| Formula | Space group | Case | Functional | Result | measured |
|---|---|---|---|---|---|
| Ni3CoSi8 | Pm-3m | - | GGA-PBE | volume 13.2 Å³ per atom | - |
| Cd2CaSb2 | P-3m1 | at the lattice parameters of CaMn2Sb2 | r²SCAN | lowest zone-center optical phonon frequency (negative if imaginary) 54.97 cm^-1 | - |
| Cd3SeTe2 | Imm2 | (010) plane strained biaxially by -0.75% | r²SCAN | reciprocal of the direction-averaged inverse hole effective mass 0.216 m_0; E_strain 0.975 meV/atom; average of the two in-plane principal stresses (tension taken as positive) -0.519 GPa | - |
| HfBaNCl | R3m | - | GGA-PBE | computed band gap 0.16 eV | - |
| Sc2TaBiN4 | P-6m2 | -3% uniaxial strain along [1-100] | PET-OMAD-S (machine-learned potential) | E_strain 10.81 meV/atom; σ (uniaxial, tension positive) -10.17 GPa | - |
| wurtzite CuCl | P63mc | +3% biaxial strain in the (0001) plane | GGA-PBE | computed band gap 0.49 eV | unstrained CuCl (sphalerite, F-43m): band gap 3.4 eV (4.2 K, direct) |
| ZnTe | P63mc | +1.5% uniaxial strain along [11-20] | GGA-PBEsol | mean ε_trans -0.425 % | - |
| V3Ge | P63/mmc | - | GGA-PBEsol | formation enthalpy -0.23 eV/atom | V3Ge (cubic, Pm-3n): formation enthalpy -141.2 kJ/mol (298 K) |
| ordered CdS0.5Se0.25Te0.25 | Cm | (001) plane strained biaxially by -2% | r²SCAN | electron band mass 0.12 m_0 | - |
| PbCr2GeI2 | - | two-dimensional crystal | SevenNet-l3i5 (machine-learned potential) | formation enthalpy 0.08 eV/atom | - |
| AgNa5F6 | P2/m | uniaxial [100] strain of +0.8% | PET-MAD-S 1.6 (machine-learned potential) | volume 12.7 Å³ per atom | - |
| SnTiS4 | - | two-dimensional crystal, isotropic in-plane strain of -1% | HSE | ionisation energy 6.91 eV | - |